Simulation summary

film of MgAu (110) [Pm-3m] on CrB$_{4}$ (101) [Pnnm] by r2SCAN+rVV10 => interface separation energy 2.21 J m-2, shortest interfacial contact distance 2.23 Å, work function of MgAu minus that of CrB$_{4}$ -1.18 eV
Co(0001) on ZrO2(100) (polar orthorhombic hafnia structure) by r2SCAN+rVV10 (remark: this method failed a lab check: a work of adhesion's change between two substrates) => work of interfacial separation per unit area 1.45 J m-2, work of adhesion (capped at twice the metal surface energy) 1.45 J m-2, contact angle (CA) 115 deg [observed: Co on ZrO2: work of adhesion 1.26 J/m² (liquid metal, in Ar + H2, sessile drop contact angle)]
SnO$_{2}$ (110) covered by Tl (0001) by r2SCAN+rVV10 (remark: this method failed a lab check: a work of adhesion's change between two substrates) => work of interfacial separation per unit area 1.03 J m-2, work of adhesion (capped at twice the metal surface energy) 0.94 J m-2, contact angle (CA) 0 deg
F-43m AlSb(110) on Fddd Sc2Se3(001) by r2SCAN+rVV10 => interface separation energy 0.38 J m-2, shortest interfacial contact distance 2.46 Å, interfacial dipole energy -0.10 eV